Task: estimate the r2SCAN result for BeAl2C2 (P-4m2).
Answer: mass density 2.82 g/cm^3, energy above the lowest-energy combination of other phases 132 meV atom⁻¹ and E_coh 5.36 eV/atom